compound  case  theory  remark  result
α-cristobalite SiO2(101) surface with a single-silanol density of 4.9 nm⁻²  reaction O-Hf(OMe)3* + H2O + H2O → O-Hf(OH)(OMe)2* + MeOH + H2O (co-reactant's ligand exchange; following O-H* + Hf(OMe)4 → O-Hf(OMe)3* + MeOH; the grafted Hf is bonded to one O and one OH of the surface), 1.63 nm² simulation cell  RPBE//r2SCAN+rVV10  r2SCAN+rVV10 missed its lab check on barriers; a lower path may exist  activation energy from the adsorbed state 0.35 eV; saddle-point energy relative to the separated reactants -0.26 eV; reverse activation barrier measured from the adsorbed final state 0.28 eV; overall energy barrier including desorption (largest rise from any state to a later one) 0.54 eV
dimerized Si(100)-(2×1) with one terminal Si-Br bond per dimer atom  etch step (*Si)2(*SiBr)SiBr + HF(g) → (*Si)2(*SiBr)SiF + HBr(g) (HF replacing Br), lateral cell size: 1.18 nm²  HSE06-D3(BJ)//r2SCAN+rVV10 with a ωB97M-V cluster correction  r2SCAN+rVV10 missed its lab check on barriers  activation energy from the adsorbed state 1.29 eV; relative TS energy (separated reactants = 0) 1.15 eV; E(TS) − E(adsorbed products) 1.43 eV; overall energy barrier (largest increase from any state to a subsequent one, including desorption) 1.29 eV